Computed values

Compound	Space group	Functional	Result
tetragonal NdIr2Ge2	P4/nmm, tetragonal	r2SCAN meta-GGA	Nd 5d partial density of states at the Fermi level per eV per Nd atom 0.66; Ir 5d partial density of states at the Fermi level per eV per Ir atom 0.44; Ge 4s partial density of states at the Fermi level per eV per Ge atom 0.043; Ge 4p partial density of states at the Fermi level per eV per Ge atom 0.34
orthorhombic Ta8B11	Imm2, orthorhombic	r2SCAN meta-GGA	Ta 5d partial density of states at the Fermi level per eV per Ta atom 0.43; B 2p partial density of states at the Fermi level per eV per B atom 0.066
orthorhombic Ca2Ag5Zn5	Pmmm, orthorhombic	r2SCAN meta-GGA	Ca 3d partial density of states at the Fermi level per eV per Ca atom 0.58; Ag 4d partial density of states at the Fermi level per eV per Ag atom 0.042; Zn 3d partial density of states at the Fermi level per eV per Zn atom 0.007
orthorhombic NbFeAl	Imma, orthorhombic	r2SCAN meta-GGA	Nb 4d partial density of states at the Fermi level per eV per Nb atom 0.87; Fe 3d partial density of states at the Fermi level per eV per Fe atom 0.63; Al 3p partial density of states at the Fermi level per eV per Al atom 0.15
tetragonal TiTaAu	P4/nmm, tetragonal	r2SCAN meta-GGA	Ti 3d partial density of states at the Fermi level per eV per Ti atom 1.07; Ta 5d partial density of states at the Fermi level per eV per Ta atom 0.87; Au 5d partial density of states at the Fermi level per eV per Au atom 0.084
Sr3InGe3	C2/m	r2SCAN meta-GGA	Sr 4d partial density of states at the Fermi level per eV per Sr atom 0.19; In 5s partial density of states at the Fermi level per eV per In atom 0.039; In 5p partial density of states at the Fermi level per eV per In atom 0.12; Ge 4s partial density of states at the Fermi level per eV per Ge atom 0.018; Ge 4p partial density of states at the Fermi level per eV per Ge atom 0.12
LaYPd4Ga2	Pmc21	r2SCAN meta-GGA	La 5d partial density of states at the Fermi level per eV per La atom 0.56; La 4f partial density of states at the Fermi level per eV per La atom 0.069; Y 4d partial density of states at the Fermi level per eV per Y atom 0.47; Pd 4d partial density of states at the Fermi level per eV per Pd atom 0.15; Ga 4s partial density of states at the Fermi level per eV per Ga atom 0.046; Ga 4p partial density of states at the Fermi level per eV per Ga atom 0.51
tetragonal ZrNbCu	P4/nmm, tetragonal	r2SCAN meta-GGA	Zr 4d partial density of states at the Fermi level per eV per Zr atom 0.99; Nb 4d partial density of states at the Fermi level per eV per Nb atom 0.95; Cu 3d partial density of states at the Fermi level per eV per Cu atom 0.083
monoclinic Y6AsP3S2	C2/m, monoclinic	r2SCAN meta-GGA	Y 4d partial density of states at the Fermi level per eV per Y atom 0.40; As 4s partial density of states at the Fermi level per eV per As atom 0.002; As 4p partial density of states at the Fermi level per eV per As atom 0.081; P 3p partial density of states at the Fermi level per eV per P atom 0.066; S 3p partial density of states at the Fermi level per eV per S atom 0.057
orthorhombic Pr2Co3Ge5	Ibam, orthorhombic	r2SCAN meta-GGA	Pr 5d partial density of states at the Fermi level per eV per Pr atom 0.51; Co 3d partial density of states at the Fermi level per eV per Co atom 0.85; Ge 4s partial density of states at the Fermi level per eV per Ge atom 0.027; Ge 4p partial density of states at the Fermi level per eV per Ge atom 0.25
hexagonal DyAgPb	P63mc, hexagonal	r2SCAN meta-GGA	Dy 5d partial density of states at the Fermi level per eV per Dy atom 0.24; Ag 4d partial density of states at the Fermi level per eV per Ag atom 0.022; Pb 6s partial density of states at the Fermi level per eV per Pb atom 0.004; Pb 6p partial density of states at the Fermi level per eV per Pb atom 0.077
hexagonal Ca2YGa6	P6/mmm, hexagonal	r2SCAN meta-GGA	Ca 3d partial density of states at the Fermi level per eV per Ca atom 0.29; Y 4d partial density of states at the Fermi level per eV per Y atom 0.69; Ga 4s partial density of states at the Fermi level per eV per Ga atom 0.005; Ga 4p partial density of states at the Fermi level per eV per Ga atom 0.26